HgMnO3 [P-1], (001) surface, on: cation / r2SCAN+U / adsorption energy of H2O on a metal or metalloid ion: -0.73 eV / adsorption energy of NH3 on a metal or metalloid ion: -1.09 eV / adsorption energy of H2O on a metal or metalloid ion less that of NH3: 0.35 eV
CoAlO3 [R3c], (01-12) surface / r²SCAN / adsorption energy of H2O on a metal or metalloid ion: -1.44 eV / adsorption energy of NH3 on a metal or metalloid ion: -1.91 eV / adsorption energy of H2O on a metal or metalloid ion less that of NH3: 0.47 eV
orthorhombic PrVO3, (21-1) surface plane / r2SCAN+U / adsorption energy of H2O on a metal or metalloid ion: -1.60 eV / adsorption energy of CO on a metal or metalloid ion: -0.91 eV / adsorption energy of CO on a metal or metalloid ion less that of H2O: 0.70 eV
BaTi2O5 [C2], (001) surface / r²SCAN / adsorption energy of H2O on a metal or metalloid ion: -0.83 eV / adsorption energy of NH3 on a metal or metalloid ion: -0.71 eV / adsorption energy of H2O on a metal or metalloid ion less that of NH3: -0.12 eV
monoclinic VSbO5 [Cc], (31-1) surface plane / r2SCAN+U (remark: with the H2O split) / adsorption energy of H2O on a metal or metalloid ion: -2.82 eV
triclinic gallium vanadate [P-1], (01-1) surface plane / r2SCAN+U / adsorption energy of H2O on a metal or metalloid ion: -1.42 eV / adsorption energy of NH3 on a metal or metalloid ion: -1.70 eV / adsorption energy of H2O on a metal or metalloid ion less that of NH3: 0.27 eV
trigonal YPtAsO6 [P-31c], (10-12) surface plane, on: cation / r²SCAN (remark: with the H2O split) / adsorption energy of H2O on a metal or metalloid ion: -2.14 eV / adsorption energy of H2O on a metal or metalloid ion less that of NH3: 0.27 eV
WO3 [P212121], (021) surface, on: cation / r2SCAN+U / adsorption energy of H2O on a metal or metalloid ion: -1.52 eV / adsorption energy of NH3 on a metal or metalloid ion: -1.72 eV / adsorption energy of H2O on a metal or metalloid ion less that of NH3: 0.20 eV
rhombohedral AuCrO2 [R-3m], (01-12) surface plane, on: cation / r2SCAN+U / adsorption energy of H2O on a metal or metalloid ion: -1.03 eV / adsorption energy of NH3 on a metal or metalloid ion: -1.32 eV / adsorption energy of H2O on a metal or metalloid ion less that of NH3: 0.29 eV
monoclinic CuGeTeO6 [C2], (001) surface plane, on: cation / r²SCAN / adsorption energy of H2O on a metal or metalloid ion: -1.10 eV / adsorption energy of NH3 on a metal or metalloid ion: -1.58 eV / adsorption energy of H2O on a metal or metalloid ion less that of NH3: 0.47 eV
CoGa3(BO3)4 [P-1], (411) surface / r²SCAN / adsorption energy of H2O on a metal or metalloid ion: -1.65 eV / adsorption energy of NH3 on a metal or metalloid ion: -2.22 eV / adsorption energy of H2O on a metal or metalloid ion less that of NH3: 0.58 eV
MnTi2O6 [Pnnm], (100) surface / r2SCAN+U / adsorption energy of H2O on a metal or metalloid ion: -1.14 eV / adsorption energy of NH3 on a metal or metalloid ion: -1.29 eV / adsorption energy of H2O on a metal or metalloid ion less that of NH3: 0.15 eV
orthorhombic titanium dioxide [Cmcm], (100) surface plane, on: cation / r2SCAN+U / adsorption energy of H2O on a metal or metalloid ion: -0.63 eV / adsorption energy of NH3 on a metal or metalloid ion: -0.86 eV / adsorption energy of H2O on a metal or metalloid ion less that of NH3: 0.23 eV
NiSeO3 [Pnma], (001) surface / r2SCAN+U / adsorption energy of H2O on a metal or metalloid ion: -0.73 eV / adsorption energy of NH3 on a metal or metalloid ion: -0.93 eV / adsorption energy of H2O on a metal or metalloid ion less that of NH3: 0.20 eV
orthorhombic Ce4PtO9 [Fmmm], (133) surface plane / r²SCAN (remark: with the H2O split) / adsorption energy of H2O on a metal or metalloid ion: -1.90 eV / adsorption energy of H2O on a metal or metalloid ion less that of NH3: 0.43 eV
Cu2ZnMo2O8 [P21/c], (110) surface, on: cation / r²SCAN / adsorption energy of H2O on a metal or metalloid ion: -0.81 eV / adsorption energy of NH3 on a metal or metalloid ion: -1.05 eV / adsorption energy of H2O on a metal or metalloid ion less that of NH3: 0.24 eV
rhombohedral cadmium zirconate [R-3], (0001) surface plane, on: cation / r²SCAN / adsorption energy of H2O on a metal or metalloid ion: -0.83 eV / adsorption energy of NH3 on a metal or metalloid ion: -0.98 eV / adsorption energy of H2O on a metal or metalloid ion less that of NH3: 0.15 eV
In8ZrRu(BO3)10 [P-1], (013) surface, on: cation / r²SCAN (remark: with the H2O split) / adsorption energy of H2O on a metal or metalloid ion: -1.77 eV / adsorption energy of CO on a metal or metalloid ion less that of H2O: -1.25 eV
monoclinic Y2AlIrMo2O12 [P21], (103) surface plane, on: cation / r²SCAN / adsorption energy of H2O on a metal or metalloid ion: -1.61 eV / adsorption energy of NH3 on a metal or metalloid ion: -2.11 eV / adsorption energy of H2O on a metal or metalloid ion less that of NH3: 0.50 eV
HgMnAs4O12 [P-31m], (0001) surface, on: cation / r2SCAN+U / adsorption energy of H2O on a metal or metalloid ion: -1.23 eV / adsorption energy of NH3 on a metal or metalloid ion: -1.72 eV / adsorption energy of H2O on a metal or metalloid ion less that of NH3: 0.49 eV
monoclinic Y2GaIrW2O12 [P21], (001) surface plane, on: cation / r²SCAN (remark: with the H2O split) / adsorption energy of H2O on a metal or metalloid ion: -2.29 eV
orthorhombic V2Mo3O12 [Pca21], (010) surface plane, on: cation / r2SCAN+U / adsorption energy of H2O on a metal or metalloid ion: -1.12 eV / adsorption energy of NH3 on a metal or metalloid ion: -1.62 eV / adsorption energy of H2O on a metal or metalloid ion less that of NH3: 0.50 eV
monoclinic CsCuMo3O10 [P21/m], (100) surface plane, on: cation / r2SCAN+U / adsorption energy of H2O on a metal or metalloid ion: -0.45 eV
monoclinic tantalum pentoxide [C2/m], (311) surface plane, on: cation / r²SCAN / adsorption energy of H2O on a metal or metalloid ion: -0.95 eV / adsorption energy of NH3 on a metal or metalloid ion: -1.18 eV / adsorption energy of H2O on a metal or metalloid ion less that of NH3: 0.23 eV
monoclinic AuSbTeO6 [C2], (001) surface plane, on: cation / r²SCAN / adsorption energy of H2O on a metal or metalloid ion: -1.29 eV / adsorption energy of NH3 on a metal or metalloid ion: -2.12 eV / adsorption energy of H2O on a metal or metalloid ion less that of NH3: 0.83 eV
CoTiSbO6 [Cmm2], (100) surface, on: cation, u: Co 1 / r2SCAN+U with 1 eV on Co / adsorption energy of H2O on a metal or metalloid ion: -1.06 eV / adsorption energy of NH3 on a metal or metalloid ion: -1.77 eV / adsorption energy of H2O on a metal or metalloid ion less that of NH3: 0.71 eV
Li2CaHgAl6Si6O24 [P-3], (0001) surface, on: cation / r²SCAN / adsorption energy of H2O on a metal or metalloid ion: -0.90 eV / adsorption energy of NH3 on a metal or metalloid ion: -1.33 eV / adsorption energy of H2O on a metal or metalloid ion less that of NH3: 0.43 eV
CrTi(BO3)2 [R-3], (100) surface, on: cation / r2SCAN+U / adsorption energy of H2O on a metal or metalloid ion: -0.76 eV / adsorption energy of NH3 on a metal or metalloid ion: -1.27 eV / adsorption energy of H2O on a metal or metalloid ion less that of NH3: 0.51 eV
magnesiochromite (magnesium chromite), (100) surface plane, on: cation / r2SCAN+U / adsorption energy of H2O on a metal or metalloid ion: -0.90 eV / adsorption energy of NH3 on a metal or metalloid ion: -1.06 eV / adsorption energy of H2O on a metal or metalloid ion less that of NH3: 0.16 eV
monoclinic CuTaO3 [C2/m], (110) surface plane, on: cation / r²SCAN / adsorption energy of H2O on a metal or metalloid ion: -0.81 eV / adsorption energy of NH3 on a metal or metalloid ion: -1.11 eV / adsorption energy of H2O on a metal or metalloid ion less that of NH3: 0.29 eV
ilmenite-type CuVO3 [R-3], (0001) surface plane, on: cation / r²SCAN / adsorption energy of H2O on a metal or metalloid ion: -0.68 eV / adsorption energy of NH3 on a metal or metalloid ion: -1.01 eV / adsorption energy of H2O on a metal or metalloid ion less that of NH3: 0.33 eV
scheelite zirconium germanate, (001) surface plane, on: cation / r²SCAN / adsorption energy of H2O on a metal or metalloid ion: -1.05 eV / adsorption energy of NH3 on a metal or metalloid ion: -0.98 eV / adsorption energy of H2O on a metal or metalloid ion less that of NH3: -0.07 eV